{"formula": "low-density a-InGaZnO4 (ρ = 5.53 g/cm³)", "case": "O atom (bonded to 3 Ga and 1 Zn; 3.90 Å from the defect) at interstitial H (charge +1; as a hydroxyl; nearest metals Zn at 2.3 Å, Zn at 2.4 Å, In at 2.5 Å, Ga at 2.7 Å and Ga at 3.4 Å)", "xc": "r2SCAN", "remark": "not checked against measurements; a learned potential made the glass; without the cell's charged background, about 0.2 eV higher per unit of positive charge; with the core hole its sign may differ", "O 1s binding energy shift without final-state effects, relative to the O average in the defect-free film [eV]": 0.24, "ΔEB(O 1s, initial state) with respect to the same site in the defect-free cell [eV]": 0.19}